rev-vdW-DF2 gives Ni₅AuSn₆ (R3̄) a density of electronic states g(E) within roughly 0.4 eV on either side of the Fermi level of 0.501 states/eV per atom.

HSE06 gives RbPbSbBr₅Cl (P1) a calculated density of 3.780 g/cc, an average nearest-neighbour interatomic distance of 2.838 Å, a cell parameter a of 7.416 Å, a b-axis lattice constant of 7.601 Å and a cell parameter along the c axis of 7.634 Å.

PBEsol predicts that BaAs₂InS₄ (I222) has a lowest optical-branch frequency at the BZ center (negative for an imaginary mode) of -100.5 cm-1.

vdW-DF gives Mo₆B₃C (Amm2) an average volume per atom of 11.7 Å3/atom.

AM05 gives Ru₂Al₃ (I4/mmm) (-4.5% biaxial strain parallel to (110)) an average volume per atom of 12.6 Å3/atom.

LDA gives Ca₂In₃GaTe₈ (Pm) a calculated band-gap energy of 0.64 eV.

HSE06 predicts that CsZnInBr₄Cl₂ (C2) has an average volume per atom of 35.8 Å3/atom.

PET-OMat-S (machine-learned potential) predicts that TaRuAl (Imma) has a GH of 66.55 GPa, a VRH-averaged elastic modulus E of 179.9 GPa, a polycrystalline Poisson's ratio ν (Hill average) of 0.352, a longitudinal sound velocity vl (polycrystalline) of 5.126 km s⁻¹, a polycrystalline shear wave velocity of 2.450 km s⁻¹ and a Debye temperature from elastic wave velocities of 329.5 K.

PBEsol predicts that BeCdSn₂Sb₄ (I4̄2m) has a formation enthalpy of 0.03 eV atom⁻¹.

r²SCAN predicts that TaNbSi₃C₅ (P3m1) (under 4.5 GPa) has a ρ(300 K) of 169.4 μΩ·cm.

HSE06 gives MgCd2S2Se (Imm2) (at 2 GPa) a cell parameter a of 4.130 Å, a b-axis lattice constant of 4.141 Å, a cell parameter along the c axis of 17.43 Å, a calculated density of 4.370 g/cc, an average nearest-neighbour interatomic distance of 2.498 Å and a shortest bond length from Cd to its first coordination sphere of 2.523 Å.

PBEsol predicts that SnGeSSe₃ (Pm) (remark: doubtful: it includes the strain energy of another functional's geometry) has a formation enthalpy of -0.25 eV atom⁻¹.